Calculated properties

Compound	Space group	System	Theory	Remark	Result
monoclinic YSc3Cu4Si4	C2/m	-	PBEsol	doubtful: the cell and its end members may not have kept one structure	formation energy referenced to the P63/mmc phases of YCuSi and ScCuSi 8.569 meV atom⁻¹
hexagonal ZrGa2	P6/mmm	-	r2SCAN	-	DOS within ~0.2 eV of EF 0.168 states/eV per atom
tetragonal MgRhCu2	I-4m2	-	PBEsol	without LO-TO splitting	maximum zone-center phonon frequency (no LO-TO splitting) 326 cm^-1
monoclinic Rb2CdZn2O4	C2/m	-	MACE-MPA-0+D3(BJ) (machine-learned potential)	-	atomic volume 16.2 Å^3/atom
ZrTe2	R-3m	-	rev-vdW-DF2	-	atomic volume 31.0 Å^3/atom
tetragonal Ca2SrTi2O7	I4/mmm	-	MACE-MPA-0 (machine-learned potential)	-	lowest optical-branch frequency at the BZ center (negative for an imaginary mode) 12.83 cm^-1
orthorhombic TiV2Co6Sn3	Immm	at 16 GPa	r2SCAN+rVV10	-	total magnetic moment per atom 0.67 μB/atom
theta-aluminum(III) oxide	-	at 3 GPa	r2SCAN	-	longest center-to-vertex distance in the O coordination polyhedron 1.986 Å; volumetric change -1.402 %